First-principles data

* full-Heusler Ru₂VGe, (110) surface: DFT (r2SCAN) (remark: on (110), with the saddle 0.29 eV below the gas) barrier to splitting gaseous H2O in r2SCAN 0.00 eV
* Nb₂Fe₃Co (P6₃/mmc, hexagonal), (101̄0) surface: DFT (r2SCAN) (remark: on (10−10), with the saddle 0.51 eV below the gas) barrier to splitting gaseous H2O in r2SCAN 0.00 eV
* Zr₂Te (C2/m, monoclinic), (001) surface: DFT (r2SCAN) (remark: on (001), with the saddle 0.17 eV below the gas) barrier to splitting gaseous H2O in r2SCAN 0.00 eV
* Zr₂Ti₂C₃ (C2/m, monoclinic), (001) surface: DFT (r2SCAN) (remark: on (001), with the saddle 1.09 eV below the gas) barrier to splitting gaseous H2O in r2SCAN 0.00 eV
* alpha-ditantalum carbide, (011̄1) surface: DFT (r2SCAN) (remark: on (01−11), with the saddle 0.67 eV below the gas) barrier to splitting gaseous H2O in r2SCAN 0.00 eV
* ScIn2 (Cmmm), (131) surface: DFT (r2SCAN) (remark: on (131), with the saddle 0.40 eV below the gas) barrier to splitting gaseous H2O in r2SCAN 0.00 eV
* YCoGa₅ (P4/mmm, tetragonal), (112) surface: DFT (r2SCAN) (remark: on (112), with the saddle 0.01 eV below the gas) barrier to splitting gaseous H2O in r2SCAN 0.00 eV
* HfMo₂ (P6₃/mmc, hexagonal), (101̄0) surface: DFT (r2SCAN) (remark: on the Hf2Mo3 side of (10−10), with the saddle 0.83 eV below the gas) barrier to splitting gaseous H2O in r2SCAN 0.00 eV
* LaGe₂ (lanthanum digermanide) (Cmmm, orthorhombic), (010) surface: DFT (r2SCAN) (remark: on (010), with the saddle 0.46 eV below the gas) barrier to splitting gaseous H2O in r2SCAN 0.00 eV
* Ni2HfSi (Pnma), (101) surface: DFT (r2SCAN) (remark: on (101), with the saddle 1.06 eV below the gas) barrier to splitting gaseous H2O in r2SCAN 0.00 eV
* Ni₅SiB (P4/nbm, tetragonal), (101) surface: DFT (r2SCAN) (remark: on (101), next to Ni) barrier to splitting gaseous H2O in r2SCAN 0.03 eV, barrier to splitting adsorbed H2O in r2SCAN 0.72 eV, transition-state energy for splitting H2O in r2SCAN 0.03 eV, energy of H2O's fragments side by side in r2SCAN -1.44 eV
* Mn₁₃Ge₂ (P1̄, triclinic), (001) surface: DFT (r2SCAN) (remark: on (001), with the saddle 0.27 eV below the gas) barrier to splitting gaseous H2O in r2SCAN 0.00 eV
* CaTm2Se4 (P2/m), (111) surface: DFT (r2SCAN) (remark: on (111), with the saddle 0.32 eV below the gas) barrier to splitting gaseous H2O in r2SCAN 0.00 eV
* FeNi4 (Cmmm), (151) surface: DFT (r2SCAN) (remark: on (151), O next to Fe, H to Fe and Ni) barrier to splitting gaseous H2O in r2SCAN 0.32 eV, barrier to splitting adsorbed H2O in r2SCAN 0.85 eV, transition-state energy for splitting H2O in r2SCAN 0.319 eV
* Ti3Ta2MoB4 (P2/m), (012) surface: DFT (r2SCAN) (remark: on (012), with the saddle 1.06 eV below the gas) barrier to splitting gaseous H2O in r2SCAN 0.00 eV
* Bi₄InSe₇ (C2/m, monoclinic), (001) surface: DFT (r2SCAN) (remark: on the second side of (001), O next to Bi, H to Se) barrier to splitting gaseous H2O in r2SCAN 0.83 eV, barrier to splitting adsorbed H2O in r2SCAN 1.27 eV, transition-state energy for splitting H2O in r2SCAN 0.825 eV, energy of H2O's fragments side by side in r2SCAN 0.65 eV
* MoCoB (Pnma, orthorhombic), (210) surface: DFT (r2SCAN) (remark: on (210), with the saddle 0.19 eV below the gas) barrier to splitting gaseous H2O in r2SCAN 0.00 eV
* Zr₃Cu₄Ge₂ (P6̄2m, hexagonal), (112̄1) surface: DFT (r2SCAN) (remark: on the Cu side of (11−21), with the saddle 0.81 eV below the gas) barrier to splitting gaseous H2O in r2SCAN 0.00 eV
* Y₄Cu₂AuSb₈ (P4̄m2, tetragonal), (001) surface: DFT (r2SCAN) (remark: on the Y side of (001), O next to Y, H to Sb and Y) barrier to splitting gaseous H2O in r2SCAN 0.06 eV, barrier to splitting adsorbed H2O in r2SCAN 0.90 eV, transition-state energy for splitting H2O in r2SCAN 0.058 eV
* Ti2VMo2 (R-3m), (11-20) surface: DFT (r2SCAN) (remark: on (11−20), with the saddle 0.86 eV below the gas) barrier to splitting gaseous H2O in r2SCAN 0.00 eV
* Sc2CoIn (P4/mmm), (110) surface: DFT (r2SCAN) (remark: on (110), with the saddle 0.66 eV below the gas) barrier to splitting gaseous H2O in r2SCAN 0.00 eV
* Ta2GaC MAX phase (P63/mmc), (0001) surface: DFT (r2SCAN) (remark: on the Ta side of (0001), with the saddle 0.42 eV below the gas) barrier to splitting gaseous H2O in r2SCAN 0.00 eV
* Ti6SiC4 (P63/mmc), (0001) surface: the study of a molecule's splitting in DFT (r2SCAN, on a path from the gas that only a learned potential relaxed) (remark: on (0001)) barrier to splitting gaseous H2O in r2SCAN 0.00 eV
* Mg₇Hg₂ (P3̄m1, trigonal), (112̄0) surface: DFT (r2SCAN) (remark: on (11−20), with the saddle 0.30 eV below the gas) barrier to splitting gaseous H2O in r2SCAN 0.00 eV